Simulation summary

| Formula | Symmetry | Case | Theory | Result |
|---|---|---|---|---|
| orthorhombic Mn$_{2}$CoAl$_{2}$B$_{2}$ | Cmmm | - | DFT (PBEsol) | N(E) within ~0.4 eV of E$_{F}$ 0.555 states/eV per atom; spin polarisation near the Fermi level 15.76 %; largest atomic spin magnetic moment 0.347 Bohr magnetons |
| tetragonal Rh$_{14}$CuAl | P4/mmm | neutral Cu-on-Rh antisite ($\mathrm{Cu_{Rh}}$) (site 2 of 5), 32 atoms/cell | DFT-LDA | N(E) within ~0.4 eV of E$_{F}$ 1.335 states/eV per atom |
| hexagonal U$_{3}$Ru$_{2}$RhSn$_{3}$ | P$\bar{6}$ | - | OFR2 | N(E) within ~0.4 eV of E$_{F}$ 1.305 states/eV per atom; spin polarisation near the Fermi level 60.29 %; largest atomic spin magnetic moment 1.762 Bohr magnetons |
| tetragonal nickel(II) aluminate | I4$_{1}$/amd | Be incorporated on the Al sublattice ($\mathrm{Be_{Al}}$), site fraction 1/8 | rev-vdW-DF2 | N(E) within ~0.4 eV of E$_{F}$ 0.367 states/eV per atom; spin polarisation near the Fermi level -99.33 %; net spin magnetic moment per cell 9 Bohr magnetons; largest atomic spin magnetic moment 1.656 Bohr magnetons |